Calculated properties

Formula, Functional, Remark, Result
orthorhombic Sr3Sn2O7(100)/tetragonal BaHfN2(001) interface, r2SCAN+rVV10, -, work of separation 1.58 J/m²; shortest distance across 2.49 Å; interface dipole 0.556 eV
Cmc21 Bi2SiO5(100) on P4bm Ba2TiSi2O8(100), r2SCAN+rVV10, -, work of separation 0.931 J/m²; shortest distance across 1.68 Å; interface dipole 0.130 eV
Pt(111) on a HfO2(100) (polar orthorhombic hafnia structure) substrate, r2SCAN+rVV10, this method failed a lab check: a work of adhesion's change between two substrates, work of separation 1.42 J/m²; work of adhesion (at most twice the metal's surface energy) 1.42 J/m²; contact angle 109 degrees
R-3m PtCoO2(01-12) on P63/mmc Nb2AlC(10-10), r2SCAN+rVV10, -, work of separation 2.32 J/m²; shortest distance across 2.07 Å; contact potential 0.825 eV
cubic HoTe(100)/cubic TaN(100) interface, r2SCAN+rVV10, -, work of separation 1.37 J/m²; shortest distance across 2.28 Å; contact potential 0.126 eV
cubic CdS(110)/orthorhombic ScAlN2(010) [wurtzite (10-10)] interface, r2SCAN+rVV10, -, work of separation 1.46 J/m²; shortest distance across 2.16 Å; interface dipole 1.87 eV
"P42/nmc HfO2(101) on Pnnm FeSe2(010), fit 2", r2SCAN+rVV10, -, work of separation 0.453 J/m²; shortest distance across 2.48 Å; interface dipole 0.350 eV
"C2/m Ga4GeO8(20-1) on P63mc MgTe(10-10), fit 2", r2SCAN+rVV10, -, work of separation 0.696 J/m²; shortest distance across 1.96 Å; interface dipole 1.09 eV